Calculated properties

In diffusing by the vacancy mechanism in V2N (divanadium nitride) (P-31m) (on V's site, paired with a vacancy of V, rich limits set by the pure elements or spontaneous vacancies, ignoring other compounds) was studied in optB86b-vdW on r2SCAN geometries (remark: the same calculation in r2SCAN missed its lab check; diffusion in real samples may be far faster), where its E_a for diffusion, equilibrium c_v, V-rich equals 5.10 eV and its E_a for diffusion, equilibrium c_v, N-rich equals 3.45 eV.